Relaxed structures from a DFT study of interstitial H near the interface of ZrO2/SiO2 on Si(001)

They can include metastable forms and reference structures, such as a clean host or a free molecule. Learned potentials proposed many of the starting structures, and made any amorphous part.

A periodic cell (H5O130Si122Zr33, net moment 1 μB), relaxed in HSE06:
290
Lattice="10.8885 0 0 0 10.8885 0 1.0815 -0.3679 38.1182" pbc="T T T"
O 2.861 2.713 0.176
O 8.326 8.102 0.237
Si 4.037 3.837 0.304
Si 9.466 9.257 0.291
Si 1.601 1.715 0.435
Si 2.008 7.042 0.391
Si 7.204 6.965 0.52
Si 4.106 9.38 0.452
Si 7.512 1.788 0.593
Si 9.179 3.563 0.643
Si 2.829 0.043 1.644
Si 0.247 8.136 1.566
Si 8.483 0.007 1.736
Si 5.675 2.769 1.678
Si 3.03 5.45 1.732
Si 8.307 5.375 1.824
Si 5.636 8.183 1.77
Si 0.106 2.747 1.872
Si 4.273 1.369 3.002
Si 9.787 6.784 3.019
Si 1.53 9.52 3.023
Si 1.563 4.147 3.087
Si 4.342 6.789 3.148
Si 7.036 9.562 3.071
Si 9.785 1.282 3.213
Si 6.925 4.093 3.182
Si 5.631 0.017 4.406
Si 2.929 2.731 4.397
Si 2.914 8.178 4.406
Si 8.406 8.156 4.391
Si 8.351 2.696 4.457
Si 0.216 5.477 4.458
Si 0.256 10.825 4.516
Si 5.643 5.456 4.557
Si 1.606 1.363 5.808
Si 6.982 1.354 5.802
Si 4.25 4.071 5.826
Si 9.734 4.081 5.793
Si 1.568 6.835 5.802
Si 7.058 6.826 5.825
Si 4.286 9.532 5.784
Si 9.735 9.488 5.819
Si 8.362 -0.011 7.134
Si 2.952 0.009 7.179
Si 0.214 2.719 7.151
Si 5.637 2.72 7.16
Si 8.393 5.44 7.182
Si 2.909 5.464 7.156
Si 0.206 8.149 7.184
Si 5.662 8.182 7.157
Si 4.313 1.37 8.546
Si 9.715 1.353 8.497
Si 1.56 4.106 8.511
Si 6.999 4.074 8.518
Si 4.293 6.802 8.513
Si 1.57 9.52 8.52
Si 7.027 9.538 8.524
Si 9.744 6.798 8.558
Si 11.055 -0.029 9.848
Si 5.693 0.015 9.89
Si 8.347 2.7 9.874
Si 2.953 2.777 9.857
Si 5.647 5.438 9.88
Si 11.098 5.434 9.906
Si 2.951 8.173 9.879
Si 8.366 8.169 9.898
Si 1.559 1.373 11.094
Si 9.683 4.078 11.218
Si 1.585 6.813 11.24
Si 6.986 6.808 11.243
Si 4.354 9.527 11.224
Si 7.024 1.351 11.309
Si 4.315 4.099 11.293
Si 9.704 9.53 11.286
Si 2.967 0.082 12.422
Si 11.058 2.649 12.455
Si 2.967 5.51 12.629
Si 8.338 5.457 12.596
Si 11.107 8.167 12.597
Si 8.327 -0.047 12.716
Si 5.674 2.723 12.678
Si 5.68 8.17 12.658
Si 1.529 4.036 13.732
Si 1.668 9.601 13.761
Si 9.779 1.319 13.95
Si 4.274 1.309 13.953
Si 7.011 4.116 14.046
Si 9.728 6.814 13.954
Si 4.256 6.909 14.081
Si 7.002 9.471 14.176
Si 2.618 2.514 15.093
Si 10.93 5.177 15.086
Si 0.556 0.178 15.176
Si 8.72 2.964 15.213
Si 3.278 8.77 15.238
Si 5.857 5.755 15.347
Si 5.093 10.393 15.251
Si 8.241 7.843 15.495
O 1.561 1.385 15.616
O 9.835 4.081 15.683
O 7.061 6.761 15.787
H 0.821 5.798 16.179
O 3.031 3.319 16.442
O 8.169 2.204 16.55
O 11.2 10.246 16.576
H 5.369 -0.068 16.652
O 2.493 8.662 16.706
O 5.145 5.381 16.763
O 8.904 8.098 16.986
Si 1.286 9.371 17.552
Si 2.574 3.394 17.99
O 6.475 3.527 17.976
O 10.036 5.94 18.042
Si 7.876 2.721 18.054
O 1.066 4.017 18.119
Si 5.319 4.636 18.176
Si 9.787 7.529 18.235
O 11.226 8.263 18.245
O 9.228 3.504 18.52
O 2.622 1.918 18.619
O 3.823 4.206 18.66
Si 10.5 4.522 18.689
O 1.961 10.275 18.71
O 7.533 1.498 19.025
O 5.932 5.564 19.354
Si 2.03 0.763 19.561
O 9.028 7.779 19.674
O 11.414 1.243 19.946
H 5.027 1.801 19.946
O 6.641 10.112 20.05
Si 7.533 0.565 20.33
O 10.708 4.745 20.266
O 9.11 0.233 20.567
O 2.891 0.586 20.912
Si 6.371 5.207 20.874
Si 10.38 1.022 21.143
O 7.817 4.56 21.153
Si 9.198 8.01 21.277
Zr 5.973 8.824 21.371
O 5.282 4.178 21.524
O 6.354 6.675 21.575
O 7.064 1.239 21.715
O 10.373 8.957 21.672
O 3.251 5.774 21.768
Zr 9.715 4.475 21.886
O 10.027 2.415 21.959
O 4.134 8.247 21.973
O 9.316 6.601 22.125
O 7.85 8.587 22.081
O 2.854 3.166 22.239
Si 3.893 4.383 22.286
O 1.546 7.693 22.263
O 11.055 0.292 22.426
Si 3.016 7.197 22.48
O 5.378 10.295 22.663
Zr 3.132 1.044 22.823
O 11.278 4.807 23.235
Zr 0.69 9.237 23.217
Zr 7.576 6.65 23.404
O 2.586 9.974 23.374
Zr 6.577 0.877 23.612
O 4.873 1.946 23.673
O 1.605 1.83 23.822
O 3.855 4.604 23.939
O 6.466 5.037 23.943
O 8.852 4.892 24.02
Zr 10.432 1.557 24.053
O 8.412 2.015 24.099
O 3.345 7.22 24.145
O 5.882 7.631 24.142
Zr 4.435 9.221 24.237
Zr 1.85 3.842 24.255
Zr 10.42 6.04 24.829
O 11.458 7.848 24.784
O 8.719 7.458 24.873
O 10.639 10.637 24.851
O 6.233 10.175 24.986
Zr 7.51 3.638 25.143
Zr 5.032 5.948 25.104
O 3.714 0.323 25.2
O 11.002 3.083 25.358
O 6.574 1.702 25.624
O 1.375 5.494 25.556
Zr 4.533 2.205 25.822
O 2.712 3.032 25.996
O 5.589 4.028 26.058
Zr 2.139 7.324 26.139
O 3.709 8.772 26.142
O 6.698 6.287 26.455
O 3.751 6.038 26.638
O 8.605 9.778 26.632
O 9.781 6.016 26.706
Zr 6.811 -0.221 26.866
Zr 8.303 7.596 26.885
Zr 10.523 10.434 26.917
O 1.476 0.794 27.006
O 7.991 3.762 27.042
O 1.286 9.14 27.013
Zr 3.032 10.474 27.04
O 9.938 1.474 27.171
Zr 0.942 2.737 27.262
O 4.716 0.906 27.467
O 6.495 8.849 27.699
Zr 6.504 4.924 28.021
O 9.981 7.955 28.135
O 1.895 6.879 28.191
O 7.266 1.152 28.305
O 10.394 3.938 28.33
Zr 8.893 2.502 28.544
O 2.254 3.771 28.454
O 4.917 3.683 28.603
Zr 3.362 5.479 28.64
O 8.033 6.194 28.674
Zr 9.964 5.888 28.879
O 5.208 6.406 28.986
O 2.801 9.691 29.023
O 10.626 10.347 29.018
Zr 0.837 8.529 29.129
Zr 5.607 1.889 29.351
O 0.891 1.89 29.532
Zr 5.785 8.34 29.544
O 7.303 3.469 29.562
O 5.411 10.504 29.81
O 3.73 1.519 30.037
O 11.049 6.969 30.261
O 9.242 1.861 30.434
Zr 2.345 2.973 30.361
O 2.873 5.113 30.521
O 7.39 8.232 30.552
Zr 3.615 10.37 30.68
Zr 10.887 0.493 30.751
O 9.558 4.638 30.937
O 0.926 9.375 31.044
O 4.446 8.498 31.074
O 5.855 2.498 31.419
Zr 7.925 3.253 31.571
O 1.951 0.876 31.776
O 1.073 3.695 31.855
Si 7.717 8.428 32.12
O 3.531 3.408 32.224
Si 10.594 4.505 32.157
O 7.084 4.942 32.272
Zr 11.169 7.899 32.327
O 2.431 7.226 32.435
O 9.182 7.88 32.378
O 9.883 0.095 32.455
O 7.464 9.971 32.504
Zr 2.532 5.196 32.641
Si 4.837 2.607 32.689
O 7.834 1.725 32.814
O 11.245 5.837 32.78
O 6.533 7.601 32.947
O 3.203 9.856 32.876
Si 8.417 0.259 33.11
O 4.252 1.133 33.061
Si 2.743 0.492 33.163
O 4.756 5.965 33.159
Zr 4.079 7.977 33.157
O 9.805 3.61 33.289
Si 6.4 5.955 33.292
O 5.434 3.306 34.037
O 11.189 8.719 34.133
O 1.926 0.795 34.488
O 2.436 5.231 34.599
O 8.274 0.079 34.732
O 7.208 5.846 34.703
Si 10.008 3.444 34.941
O 3.422 7.632 35.009
O 11.527 2.886 35.299
O 3.497 2.524 35.531
O 8.815 2.507 35.456
O 9.645 4.909 35.508
O 9.268 7.461 35.45
Si 1.968 1.944 35.641
Si 5.121 2.785 35.565
Si 2.45 6.471 35.634
Si 10.757 8.14 35.568
O 6.219 1.572 35.706
Si 8.495 6.058 35.681
Si 7.83 1.249 35.753
O 11.836 6.996 35.93
O 5.441 3.779 36.82
O 10.803 9.214 36.815
O 1.886 1.239 37.098
O 2.878 5.899 37.094
O 7.865 5.999 37.176
O 8.163 0.791 37.256
H 10.736 3.614 37.429
H 5.837 9.585 37.361
O 4.103 7.883 38.095

A periodic cell (H5O130Si122Zr33, charge -1), relaxed in HSE06:
290
Lattice="10.8885 0 0 0 10.8885 0 1.0815 -0.3679 38.1182" pbc="T T T"
O 2.875 2.712 0.21
Si 4.049 3.839 0.319
O 8.336 8.104 0.262
Si 9.478 9.258 0.294
Si 2.019 7.042 0.39
Si 1.611 1.716 0.451
Si 7.213 6.966 0.528
Si 4.12 9.381 0.464
Si 7.522 1.787 0.599
Si 9.191 3.562 0.655
Si 0.259 8.135 1.57
Si 2.841 0.041 1.657
Si 8.496 0.007 1.743
Si 5.689 2.768 1.689
Si 3.038 5.452 1.74
Si 8.316 5.374 1.832
Si 5.647 8.183 1.783
Si 0.116 2.745 1.888
Si 4.287 1.366 3.012
Si 9.8 6.782 3.024
Si 1.542 9.515 3.032
Si 1.576 4.146 3.096
Si 7.05 9.562 3.08
Si 9.796 1.278 3.224
Si 6.938 4.09 3.193
Si 4.352 6.787 3.157
Si 5.644 0.013 4.415
Si 2.941 2.728 4.405
Si 2.925 8.174 4.416
Si 8.419 8.152 4.397
Si 8.363 2.691 4.469
Si 0.227 5.475 4.466
Si 0.268 10.819 4.524
Si 5.654 5.452 4.566
Si 6.995 1.347 5.813
Si 1.619 1.358 5.814
Si 4.262 4.066 5.834
Si 9.748 4.076 5.802
Si 1.581 6.829 5.811
Si 7.072 6.822 5.831
Si 4.3 9.527 5.792
Si 9.748 9.481 5.827
Si 8.374 -0.021 7.144
Si 2.965 0.003 7.185
Si 0.227 2.712 7.159
Si 5.649 2.713 7.167
Si 8.406 5.433 7.189
Si 2.921 5.456 7.165
Si 0.218 8.141 7.192
Si 5.676 8.175 7.165
Si 9.729 1.345 8.503
Si 1.574 4.097 8.522
Si 7.012 4.066 8.524
Si 4.308 6.793 8.52
Si 1.584 9.512 8.523
Si 7.041 9.527 8.536
Si 4.327 1.362 8.552
Si 9.757 6.788 8.565
Si 5.706 0.007 9.897
Si 11.07 -0.04 9.852
Si 8.359 2.69 9.878
Si 2.97 2.769 9.866
Si 5.662 5.428 9.888
Si 11.109 5.423 9.915
Si 2.965 8.166 9.882
Si 8.379 8.152 9.909
Si 1.576 1.36 11.096
Si 9.691 4.066 11.226
Si 1.601 6.803 11.242
Si 4.367 9.517 11.228
Si 7.037 1.344 11.315
Si 4.333 4.09 11.304
Si 7 6.79 11.258
Si 9.721 9.515 11.289
Si 2.98 0.07 12.428
Si 11.073 2.635 12.451
Si 8.343 5.43 12.618
Si 2.984 5.506 12.633
Si 11.125 8.152 12.601
Si 8.341 -0.062 12.712
Si 5.693 2.715 12.693
Si 5.691 8.16 12.661
Si 1.542 4.027 13.72
Si 1.688 9.583 13.768
Si 9.799 1.297 13.939
Si 4.29 1.298 13.958
Si 9.744 6.796 13.953
Si 7.022 4.09 14.091
Si 4.272 6.902 14.09
Si 7.017 9.461 14.173
Si 2.629 2.51 15.087
Si 10.946 5.156 15.086
Si 0.571 0.161 15.176
Si 8.748 2.915 15.233
Si 3.301 8.768 15.251
Si 5.116 10.387 15.257
Si 5.864 5.752 15.373
Si 8.261 7.836 15.486
O 1.571 1.377 15.592
O 9.858 4.05 15.667
O 7.087 6.75 15.77
H 0.85 5.774 16.168
O 3.019 3.326 16.429
O 8.264 2.109 16.568
O 11.221 10.246 16.58
H 5.399 -0.07 16.653
O 2.517 8.681 16.711
O 5.131 5.436 16.787
O 8.94 8.107 16.954
Si 1.308 9.377 17.568
O 6.455 3.471 17.713
Si 7.863 2.718 18.024
Si 2.568 3.385 17.987
O 10.059 5.941 17.994
O 1.061 4.013 18.115
Si 5.34 4.572 18.137
Si 9.811 7.524 18.212
O 11.253 8.25 18.226
O 9.193 3.544 18.479
O 2.602 1.903 18.593
O 3.843 4.166 18.64
Si 10.488 4.527 18.68
O 1.956 10.28 18.733
O 7.453 1.625 19.106
H 5.459 7.935 19.339
O 6.059 5.321 19.358
Si 2.016 0.778 19.58
O 9.046 7.773 19.631
O 11.392 1.25 19.944
O 6.581 10.255 20.135
O 10.681 4.755 20.251
Si 7.491 0.664 20.405
O 9.073 0.315 20.577
O 2.87 0.642 20.927
Si 6.382 5.072 20.917
Zr 5.896 8.617 20.984
Si 10.368 1.054 21.158
O 7.828 4.456 21.238
Si 9.164 8.008 21.243
O 5.25 4.092 21.558
O 6.311 6.555 21.57
O 10.318 8.963 21.682
O 7.053 1.351 21.786
O 3.343 5.853 21.767
Zr 9.729 4.499 21.916
O 7.749 8.516 21.926
O 10.057 2.448 21.984
O 9.302 6.604 22.097
O 4.217 8.355 22.096
O 1.611 7.785 22.205
O 2.814 3.229 22.277
Si 3.883 4.422 22.321
O 11.017 0.302 22.435
Si 3.062 7.264 22.495
O 4.991 -0.188 22.773
Zr 3.206 1.048 22.847
Zr 0.675 9.263 23.21
O 11.291 4.856 23.251
Zr 7.547 6.7 23.377
O 2.519 10.034 23.464
Zr 6.459 0.973 23.636
O 4.843 2.176 23.808
O 1.598 1.847 23.865
O 3.822 4.687 23.963
O 8.852 4.932 24.026
O 6.465 5.078 23.958
Zr 10.435 1.584 24.065
O 8.417 2.09 24.146
O 3.337 7.262 24.156
O 5.893 7.649 24.192
Zr 4.469 9.292 24.189
Zr 1.85 3.847 24.265
Zr 10.419 6.063 24.839
O 11.454 7.867 24.762
O 10.616 -0.228 24.867
O 8.713 7.486 24.869
O 6.297 10.19 24.909
Zr 7.525 3.681 25.145
Zr 5.035 5.997 25.116
O 3.755 0.406 25.258
O 10.984 3.134 25.379
O 1.366 5.536 25.584
O 6.565 1.719 25.68
Zr 4.53 2.289 25.906
O 2.692 3.088 26.039
O 5.606 4.092 26.091
Zr 2.143 7.368 26.116
O 3.702 8.827 26.112
O 6.698 6.329 26.494
O 9.756 6.04 26.718
O 3.752 6.087 26.656
O 8.596 9.799 26.652
Zr 6.806 -0.178 26.826
Zr 8.294 7.622 26.874
Zr 10.52 10.46 26.914
O 1.468 0.826 27.021
O 1.278 9.166 27.012
Zr 3.038 10.508 27.024
O 7.986 3.782 27.065
O 9.934 1.5 27.183
Zr 0.926 2.77 27.26
O 4.726 0.912 27.525
O 6.455 8.902 27.698
Zr 6.492 4.939 28.027
O 9.979 7.977 28.144
O 1.889 6.912 28.198
O 7.274 1.142 28.323
O 10.38 3.959 28.352
Zr 8.877 2.518 28.544
O 2.231 3.81 28.479
O 4.907 3.665 28.587
Zr 3.341 5.516 28.633
O 8.026 6.205 28.703
Zr 9.951 5.914 28.875
O 5.195 6.423 29.005
O 2.809 9.7 29.02
O 10.626 10.369 29.033
Zr 0.836 8.552 29.123
Zr 5.604 1.873 29.357
Zr 5.772 8.368 29.533
O 0.892 1.911 29.564
O 7.285 3.47 29.58
O 5.402 10.525 29.865
O 3.72 1.532 30.068
O 11.042 6.996 30.275
O 9.235 1.878 30.448
Zr 2.352 2.997 30.365
O 2.887 5.141 30.538
O 7.376 8.264 30.552
Zr 3.589 10.38 30.686
Zr 10.883 0.516 30.753
O 9.546 4.645 30.971
O 0.949 9.395 31.049
O 4.435 8.506 31.086
O 5.853 2.503 31.445
Zr 7.918 3.26 31.568
O 1.949 0.888 31.808
O 1.077 3.719 31.866
Si 7.712 8.452 32.115
O 3.531 3.426 32.245
Si 10.593 4.519 32.176
O 7.087 4.951 32.29
Zr 11.167 7.915 32.309
O 2.425 7.245 32.45
O 9.178 7.909 32.379
O 9.885 0.103 32.469
O 7.458 9.992 32.518
Zr 2.529 5.216 32.635
Si 4.835 2.623 32.707
O 7.845 1.746 32.843
O 11.24 5.857 32.795
O 3.213 9.872 32.904
O 6.538 7.618 32.953
Si 8.421 0.274 33.118
O 4.248 1.16 33.114
Zr 4.083 7.993 33.147
Si 2.745 0.506 33.184
O 4.762 5.982 33.173
O 9.831 3.618 33.324
Si 6.404 5.973 33.297
O 5.435 3.325 34.059
O 11.194 8.723 34.138
O 1.929 0.803 34.517
O 2.439 5.239 34.606
O 8.282 0.088 34.745
O 7.213 5.865 34.715
Si 10.02 3.455 34.964
O 3.432 7.647 35.02
O 11.537 2.898 35.343
O 8.833 2.514 35.492
O 9.648 4.916 35.541
O 9.277 7.468 35.471
O 3.505 2.534 35.572
Si 5.128 2.796 35.577
Si 2.462 6.483 35.63
Si 10.77 8.145 35.568
O 6.23 1.586 35.727
Si 1.977 1.951 35.662
Si 8.499 6.068 35.689
Si 7.84 1.258 35.761
O 11.849 7.008 35.952
O 5.45 3.785 36.841
O 10.809 9.219 36.824
O 1.896 1.24 37.123
O 2.891 5.905 37.096
O 7.865 6.011 37.188
O 8.166 0.789 37.268
H 10.759 3.622 37.45
H 5.854 9.588 37.376
O 4.118 7.885 38.112
